{"compound": "TeO3", "space_group": "R-3c", "system": "gap: HSE06, wavelength: 589, thickness: 500", "method": "r²SCAN with independent particles and HSE06's gap, at 589 nm", "refractive index at 589 nm (for photon energies below the direct gap)": 2.14, "Δn at 589 nm (for hν < direct Eg)": 0.039}
{"compound": "U2AsP", "space_group": "R-3m", "method": "DFT (r2SCAN)", "negative of the reaction energy with ice [eV per molecule]": 2.06}